Compound; System; Theory; Remark; log10 of the reaction rate per free site in s⁻¹ from the gas phase at 1 Torr and 250 °C; log10 of the reaction rate per free site in s⁻¹ from the gas phase at 1 Torr and 600 °C; log10 k (k in s⁻¹, reaction from the adsorbed state, 25 °C); log10 k (k in s⁻¹, reaction from the adsorbed state, 250 °C); log10 k (k in s⁻¹, reaction from the adsorbed state, 600 °C)
single-silanol-terminated (101) surface of α-cristobalite SiO2 with a hydroxyl density of 4.9 nm⁻²; "etch step (*O)3SiF + HF(g) → (*O)2SiF2 + *OH (HF breaking the Si-O back bond; biaxially strained by +4%), 1.76 nm² surface cell"; transition-state theory on rev-vdW-DF2//r2SCAN+rVV10; "r2SCAN+rVV10 missed its lab check on barriers; a higher saddle may lie on the way"; -4.9; -1.9; -11.8; -1.3; 4.3